LaFe2Si2 (I4/mmm) by r²SCAN => formation energy per atom -0.48 eV per atom